{"compound": "cubic spinel CdIn2O4", "system": "+2.4% (111) biaxial strain, out-of-plane dimension fixed", "method": "HSE", "average nearest-neighbor distance [Å]": 2.213, "shortest Cd–X distance (X in the first shell) [Å]": 2.230, "largest Cd–ligand distance in the first coordination shell [Å]": 2.254}
{"compound": "Ni8Al3B", "space_group": "P422", "method": "BLYP", "remark": "doubtful: it includes the strain energy of another functional's geometry", "ΔH_f [eV/atom]": -0.20}
{"compound": "Cs3Ta2BiO9", "space_group": "P-3m1", "method": "r²SCAN", "cell volume per atom [Å3/atom]": 14.5}
{"compound": "CsRbPb2I6", "space_group": "Pmn2_1", "method": "r²SCAN", "longitudinal wave speed c_L in a polycrystal [km/s]": 2.052, "polycrystalline transverse sound velocity [km/s]": 1.111, "θ_D from elastic constants [K]": 103.5}
{"compound": "Cu2ZnSnSe3Te", "space_group": "Cm", "system": "biaxial ε_∥ = -2.4%, (001) plane", "method": "HSE", "cell volume per atom [Å3/atom]": 24.3}
{"compound": "Ti6RhTe2", "space_group": "P-62m", "method": "PET-OMat-S (machine-learned potential)", "ΔH_f [eV/atom]": -0.47}
{"compound": "SnBi3", "space_group": "Pmm2", "method": "MACE-MPA-0 (machine-learned potential)", "remark": "doubtful: it relaxed to a cell whose proportions differ from the given one's by over 8%", "ΔH_f [eV/atom]": 0.04}
{"compound": "Cs2Sb2SeTe3", "space_group": "P1", "method": "DSH", "calculated direct band gap [eV]": 2.485}
{"compound": "Cs2SrPb2Se4", "space_group": "C2/m", "system": "-1.5% biaxial strain in the (001) plane", "method": "r²SCAN", "remark": "without LO-TO splitting", "highest Γ-point phonon frequency [cm^-1]": 179}
{"compound": "half-Heusler TiCoSb", "space_group": "F-43m", "method": "GW (G0W0 from PBE)", "calculated direct band gap [eV]": 2.084}
{"compound": "Ca3MgSe4", "space_group": "Pm-3m", "method": "LDA", "harmonic mean of the directional hole effective masses [m_e]": 0.309, "highest Γ-point phonon frequency of the simulation cell [cm^-1]": 228.3}
{"compound": "CaAg2S2", "space_group": "I4_1/amd", "method": "GGA-PBEsol", "remark": "without LO-TO splitting", "highest Γ-point phonon frequency [cm^-1]": 352}
{"compound": "gamma-Si3N4", "space_group": "Fd-3m", "system": "ε_[001] = +2.4%, uniaxial", "method": "HSE06+BSE", "index of refraction n at a wavelength of 589 nm accounting for electron-hole attraction": 2.269, "expt.": "unstrained Si3N4 (amorphous): refractive index = 2.05 (298 K)"}
{"compound": "WV3C4", "space_group": "Pmm2", "method": "GGA-PBEsol", "cell volume per atom [Å3/atom]": 9.4}
{"compound": "Mg4ZnSe5", "space_group": "I4/m", "method": "SevenNet-l3i5 (machine-learned potential)", "cell volume per atom [Å3/atom]": 20.6}
{"compound": "Pb6S2Te3Se", "space_group": "Cm", "method": "HSE", "remark": "doubtful: the cells may differ in a second way, such as a distortion that only some of them made, so their differences needn't come from the stated change", "average nearest-neighbor distance [Å]": 3.024}
{"compound": "LuSc3B8", "space_group": "P6/mmm", "method": "HSE", "cell volume per atom [Å3/atom]": 10.3}
{"compound": "LaInZnSn", "space_group": "Pmmm", "method": "PET-OMAD-S (machine-learned potential)", "lowest zone-center optical phonon frequency (negative if imaginary) [cm^-1]": 59.34}
{"compound": "As2O3", "space_group": "Pnma", "method": "rVV10", "D_calc [g cm⁻³]": 4.632, "average nearest-neighbor distance [Å]": 1.882, "a-axis length [Å]": 9.353, "lattice parameter b [Å]": 3.105, "lattice parameter c [Å]": 9.769, "average first-shell bond length around the O site [Å]": 1.971, "expt.": "As2O3 (phase not stated): density = 3860 kg/m³ (293 K)"}
{"compound": "TaVB4", "space_group": "P6/mmm", "method": "OFR2", "density of states within about 0.2 eV of the Fermi energy [states/eV per atom]": 0.388}
{"compound": "ordered Mg0.125Zn0.875O", "space_group": "P3m1", "method": "LDA", "ΔH_f [eV/atom]": -1.93}
{"compound": "Ti2NAs", "space_group": "R3m", "method": "GGA-PBEsol", "ΔH_f [eV/atom]": -1.41}
{"compound": "ordered Al0.5Ga1.5Se3", "space_group": "P1", "system": "same cell size and shape as AlGa3S6", "method": "MN12-L", "calculated band gap [eV]": 1.72}
{"compound": "Sn4SiGe3", "space_group": "R3m", "method": "HISS", "density of states within about 0.2 eV of the Fermi energy [states/eV per atom]": 0.039}